{"formula": "LiCsSO₄", "sg": "F4̄3m", "xc": "DD-r²SCANH with spin-orbit coupling", "excess of the least direct gap over the band gap by DD-r2SCANH [eV]": 0.00}
{"formula": "ZrPbF₆", "sg": "Ama2", "xc": "DFT-PBE", "density [g/cm³]": 3.30, "energy above competing phases [meV/atom]": 31, "cohesive energy [eV/atom]": 5.24, "measured": "ZrPbF6 (Cmme): density 5.9 g/cm³"}
{"formula": "MoSBr", "sg": "F4̄3m", "xc": "DFT-PBE", "volume [Å³/atom]": 21.3}
{"formula": "Ti5O8", "sg": "F-43m", "xc": "DFT-r2SCAN", "energy of formation [eV/atom]": -3.08}
{"formula": "Mn₅SrO₆", "sg": "P31m", "case": "transition: Néel", "xc": "r²SCAN+U fit to orders", "Curie-Weiss temperature by the fit to orders [K]": -658}
{"formula": "Ru₄Mg₅Ce", "sg": "P4/m", "xc": "DFT-r2SCAN", "energy of formation [eV/atom]": -0.06}
{"formula": "Cs2NaAl3F12", "sg": "R-3m", "xc": "DFT-r2SCAN", "energy of formation [eV/atom]": -3.67}
{"formula": "CuNi₄Mg", "sg": "F4̄3m", "xc": "DFT-PBEsol", "volume [Å³/atom]": 11.9}
{"formula": "ZrAlBO₅", "sg": "C2/c", "xc": "DFT-PBE", "net moment [μB/atom]": 0.00}
{"formula": "ZnCs₂BrF₃", "sg": "Pnma", "xc": "r²SCAN+rVV10", "energy of formation [eV/atom]": -2.54}
{"formula": "K2Pt2Zn", "sg": "Ibam", "xc": "DFT-PBE", "density [g/cm³]": 5.93, "energy above competing phases [meV/atom]": 310, "cohesive energy [eV/atom]": 2.75}
{"formula": "Au4I5Br", "sg": "P1", "xc": "r²SCAN+rVV10", "density [g/cm³]": 7.39, "cohesive energy [eV/atom]": 2.38}